Calculations on wurtzite Al0.67Sc0.33N with Y on 16.7% of the cation sites ((0001) film at -1% biaxial strain, one quasi-random Al24Sc16Y8N48 cell, uniform polarization reversal through the layered hexagonal structure) with r²SCAN (remark: not checked against measurements) yield an energy barrier for polarization reversal of 239.2 meV per formula unit and a ΔE(reversed − initial), same dopant site occupancy of -1.0 meV per formula unit.

With HSE06 on r2SCAN+rVV10 geometries, we obtain for (Zn, Si)-codoped w-GaN with Zn on 8.33% and Si on 8.33% of cation sites ((0001) thin film, in-plane biaxial strain -2%, one Ga40Zn4Si4N48 quasirandom supercell, homogeneous ferroelectric switching along the path through the planar h-BN-like configuration) (remark: not checked against measurements) an energy barrier for polarization reversal of 651.8 meV per formula unit.

With r2SCAN+rVV10, we obtain for (Mg, Zr)-codoped w-AlN with Mg on 8.33% and Zr on 8.33% of cation sites ((0001) epitaxial film, +2% biaxial strain, alloy modeled by one Al40Mg4Zr4N48 SQS, polarization reversal of 48 formula units along the lowest path found without constraints) (remark: not checked against measurements) an energy barrier for polarization reversal of 70.8 meV per formula unit.

Calculations on polar orthorhombic (Pca21) Hf0.5Zr0.5O2 with Ba on 3.12% of the cation sites and compensating vacancies on 1.56% of the O sites ((001) film with ε_xx = ε_yy = -2% in the film plane, one Zr16Hf15BaO63 SQS supercell, homogeneous reversal, former spacer layers carrying the polarization afterwards and former polar layers acting as spacers) with GGA-PBEsol (remark: not checked against measurements) yield an energy barrier for polarization reversal of 72.4 meV per formula unit, a ΔE(reversed − initial), same dopant site occupancy of 35.2 meV per formula unit and a P_s along c (ΔP/2) of 55.5 μC/cm2.

Calculations on (Sr, Ti)-codoped w-GaN with Sr on 4.17% and Ti on 4.17% of cation sites (0 GPa, one Ga44Sr2Ti2N48 quasirandom supercell, spatially uniform +P to −P switching through P6_3/mmc) with r2SCAN+rVV10 (remark: not checked against measurements) yield an energy barrier for polarization reversal of 440.8 meV per formula unit, a ΔE(reversed − initial), same dopant site occupancy of 4.1 meV per formula unit and a P_s along c (ΔP/2) of 130.8 μC/cm2.

Calculations on polar orthorhombic (Pca21) ZrO2 with In on 6.25% of the cation sites and compensating vacancies on 1.56% of the O sites ((001) film with ε_xx = ε_yy = 0% in the film plane, one Zr30In2O63 SQS supercell, all polar units switched together via the tetragonal phase) with r²SCAN (remark: not checked against measurements) yield an energy barrier for polarization reversal of 31.8 meV per formula unit, a ΔE(reversed − initial), same dopant site occupancy of 1.0 meV per formula unit and a P_s along c (ΔP/2) of 47.7 μC/cm2.

With r²SCAN, we obtain for wurtzite Al0.75Sc0.25N with O on 6.25% of the anion sites and compensating vacancies on 2.08% of the cation sites ((0001) film at +1% biaxial strain, one quasi-random Al35Sc12N45O3 cell, uniform polarization reversal through the layered hexagonal structure) (remark: not checked against measurements) an energy barrier for polarization reversal of 229.4 meV per formula unit and a ΔE(reversed − initial), same dopant site occupancy of 10.3 meV per formula unit.

Calculations on wurtzite GaN with Zn on 8.33% of the cation sites and Hf on 8.33% of the cation sites ((0001) film at 0% biaxial strain, one quasi-random Ga40Zn4Hf4N48 cell, lowest unconstrained path found for polarization reversal in 48 formula units) with r2SCAN+rVV10 (remark: not checked against measurements) yield an energy barrier for polarization reversal of 103.8 meV per formula unit.